formula; symmetry; system; theory; remark; ¹⁷O A_iso [MHz]; A_dip(¹⁷O) (A∥ = A_iso + 2A_dip) [MHz]; oxygen-17 quadrupole coupling constant (QCC) [MHz]; EFG asymmetry (Vxx − Vyy)/Vzz; integrated spin magnetization in the atom's Voronoi volume [electrons]; s-projected spin magnetization within the atom's PAW sphere [electrons]
cubic magnesium oxide (MgO); Fm-3m; titanium-vacancy pair (Ti_Mg–V_Mg), charge +2, spin 1, about C2v symmetry, nucleus: O with 5 Mg at 2.04 to 2.07 Å, 3.03 Å from the atom with the most spin, mean of 2 alike; HSE06 hybrid DFT; HSE06, which gave the structure, may spread the hole too far; -7.03; -9.19; -1.49; 0.35; 0.121; 0.003